Calculated properties

ordered Sn0.125Si0.875 (Cmcm) / HSE06 / calculated VBM–CBM gap: 0.0 eV
Bi2Sb2TeSe5 (P2/m) / HSE06 with spin-orbit coupling / calculated VBM–CBM gap: 0.1 eV
Ag16InB15O32 (P1) / r2SCANh / calculated VBM–CBM gap: 2.2 eV
HgZn15Si16N32 (P1) / r2SCANh / calculated VBM–CBM gap: 4.1 eV